Calculated properties

At the RPBE//rev-vdW-DF2 level, Br loss from SiBrI* to give SiI* and Br* on the Si-terminated (10-11) facet of hexagonal-phase MoSi2 (remark: the surface itself rearranges) shows an activation barrier from the adsorbed reactant of 0.15 eV.
According to r2SCAN+rVV10//rev-vdW-DF2, the reaction CH3N(CH)CH2* → CH3NCH2* + CH* on Al/Rh-terminated RhAl(110) (remark: the same calculation in rev-vdW-DF2 missed its lab check) has an activation barrier from the adsorbed reactant of 1.34 eV.
At the r2SCAN+rVV10//rev-vdW-DF2 level, NH3* → NH2* + H* on Rh(111) precovered with 4.0 Cl/nm² (1.01 nm² surface supercell) (remark: the same calculation in rev-vdW-DF2 missed its lab check on clean surfaces' barriers; the slab's lower magnetic state isn't used) shows an activation barrier from the adsorbed reactant of 1.56 eV, a reverse activation barrier from the separately adsorbed products of 1.11 eV, an energy of the transition state relative to the gas-phase reactant of 0.20 eV and an energy of the transition state less that on the clean surface, both relative to the gas of 0.08 eV.
According to optB88-vdW//rev-vdW-DF2, the reaction Al(C2H5)(Cp)* → Al(C2H5)* + (Cp)* on Al-terminated Al3Ta(110) (remark: the same calculation in rev-vdW-DF2 missed its lab check; the saddle has no imaginary mode on a rigid slab) has an activation barrier from the adsorbed reactant of 0.23 eV.
At the RPBE//rev-vdW-DF2 level, cyclo[CCHCHCHCH]* -> cyclo[CCCHCHCH]* + H* on Si-terminated TaSi2(10-12) shows an activation barrier from the adsorbed reactant of 1.10 eV.
According to optB88-vdW//rev-vdW-DF2, the surface reaction cyclo[CCHCH(O)CHCHCH](ads) → cyclo[CCH(O)CHCCHCH](ads) + H(ads) on W(110) (remark: the same calculation in rev-vdW-DF2 missed its lab check) has an activation barrier from the adsorbed reactant of 1.21 eV.
According to optB88-vdW//rev-vdW-DF2, the surface reaction CCHCHCHO_ads → CCHCCHO_ads + H_ads on single-crystal Mo(321) (remark: the same calculation in rev-vdW-DF2 missed its lab check) has an activation barrier from the adsorbed reactant of 0.55 eV.
At the rev-vdW-DF2 level, the reaction Si2H6* → 2 SiH3* on Si-terminated CoSi2(111) precovered with 3.6 CO per nm² (1.12 nm² cell) (remark: this method missed its lab check on clean surfaces' barriers) shows an activation barrier from the adsorbed reactant of 1.16 eV, a reverse activation barrier from the separately adsorbed products of 2.03 eV, an energy of the transition state relative to the gas-phase reactant of 0.77 eV and an energy of the transition state less that on the clean surface, both relative to the gas of 0.37 eV.
According to r2SCAN+rVV10//rev-vdW-DF2, the reaction Al(Me-amd)(CH3)* → Al(Me-amd)* + CH3* on Ru(10-11) (Me-amd: N,N'-dimethylacetamidinate) (remark: the same calculation in rev-vdW-DF2 missed its lab check) has an activation barrier from the adsorbed reactant of 0.49 eV.
At the optB88-vdW//rev-vdW-DF2 level, the decomposition of chemisorbed or physisorbed NiCl2 to surface-bound NiCl and Cl on Ni/Si-terminated NiSi(111) (remark: the same calculation in rev-vdW-DF2 missed its lab check; it probably has a faster way to split) shows an activation barrier from the adsorbed reactant of 0.21 eV and an energy of the transition state relative to the gas-phase reactant of -3.82 eV.
At the rev-vdW-DF2 level, the reaction Mo(C6H6)* → Mo* + C6H6* on Mo/N-terminated β-Mo2N(001) (remark: this method missed its lab check; DFT didn't follow the whole path) shows an activation barrier from the adsorbed reactant of 0.63 eV.
At the r2SCAN+rVV10//rev-vdW-DF2 level, the reaction SiBrI3* → SiI3* + Br* on Si-terminated C54-TiSi2(111) (remark: the same calculation in rev-vdW-DF2 missed its lab check; only an estimate, as no saddle converged) shows an activation barrier from the adsorbed reactant of 0.28 eV and an energy of the transition state relative to the gas-phase reactant of -0.42 eV.
At the r2SCAN+rVV10//rev-vdW-DF2 level, the CuAl2(001) surface reaction C2H5* → C2H4* + H* (θ phase, Al-terminated slab, 10.9 at./nm² of preadsorbed N) (1.46 nm² surface supercell) (remark: the same calculation in rev-vdW-DF2 missed its lab check on clean surfaces' barriers; the surface itself rearranges; may include a further rebuilding of the surface) shows an activation barrier from the adsorbed reactant of 1.60 eV, a reverse activation barrier from the separately adsorbed products of 0.42 eV and an energy of the transition state less that on the clean surface, both relative to the gas of 0.49 eV.
According to optB88-vdW//rev-vdW-DF2, the reaction Ti(CH3CH(CH3)O)3(CH3C(CH3)O)* → Ti(CH3CH(CH3)O)3* + CH3C(CH3)O* on N/Ti-terminated TiN(100) (remark: the same calculation in rev-vdW-DF2 missed its lab check) has an activation barrier from the adsorbed reactant of 1.63 eV.
According to optB88-vdW//rev-vdW-DF2, the surface reaction CH3OH_ads → CH3O_ads + H_ads on single-crystal Ir(111) (remark: the same calculation in rev-vdW-DF2 missed its lab check) has an activation barrier from the adsorbed reactant of 0.73 eV and an energy of the transition state relative to the gas-phase reactant of 0.01 eV.
At the r2SCAN+rVV10//rev-vdW-DF2 level, the elementary step Ta(NH2)(HF)F2(ad) → Ta(NH2)F2(ad) + HF(ad) on ε-TaN(10-11) terminated by N atoms (remark: the same calculation in rev-vdW-DF2 missed its lab check; a reactant or product has no intact minimum) shows an activation barrier from the adsorbed reactant of 0.18 eV.
At the rev-vdW-DF2 level, scission of surface-bound COH into surface-bound OH and a carbon adatom on the Al/Ir termination of IrAl(110) (remark: this method missed its lab check) shows an activation barrier from the adsorbed reactant of 0.99 eV.
According to r2SCAN+rVV10//rev-vdW-DF2, the reaction iPr-dad* → CH3CH(CH3)NCHCNCH(CH3)CH3* + H* on Si-terminated NiSi2(111) (iPr-dad: 1,4-diisopropyl-1,4-diazabutadiene) (remark: the same calculation in rev-vdW-DF2 missed its lab check) has an activation barrier from the adsorbed reactant of 1.18 eV and an energy of the transition state relative to the gas-phase reactant of -1.81 eV.
According to r2SCAN+rVV10//rev-vdW-DF2, the reaction CH3CC* → CH2CC* + H* on Al-terminated RuAl(100) (remark: the same calculation in rev-vdW-DF2 missed its lab check) has an activation barrier from the adsorbed reactant of 1.60 eV.
At the rev-vdW-DF2 level, the elementary step CH2NH2* → CHNH2* + H* on the Ru/Si-terminated (110) surface of RuSi in the CsCl structure type (remark: this method missed its lab check) shows an activation barrier from the adsorbed reactant of 0.74 eV.
According to rev-vdW-DF2, the reaction CCCH2O* → CCCHO* + H* on Cu(111) (remark: this method missed its lab check) has an activation barrier from the adsorbed reactant of 1.06 eV.
At the RPBE//rev-vdW-DF2 level, the reaction iPr-amd* → CH3CH(CH3)NC(CH3)NC(CH3)CH3* + H* on Co/Si-terminated CoSi(100) (iPr-amd: N,N'-diisopropylacetamidinate) shows an activation barrier from the adsorbed reactant of 1.09 eV.
According to rev-vdW-DF2, the decomposition of chemisorbed or physisorbed Al(C2H5)3Cl to surface-bound Al(C2H5)3 and Cl on Al/Co-terminated CoAl(110) (remark: this method missed its lab check) has an activation barrier from the adsorbed reactant of 0.08 eV.
According to r2SCAN+rVV10//rev-vdW-DF2, dissociation of adsorbed SiBr2Cl into SiBrCl* and Br* on Si-terminated Mo3Si(110) (remark: the same calculation in rev-vdW-DF2 missed its lab check) has an activation barrier from the adsorbed reactant of 0.23 eV.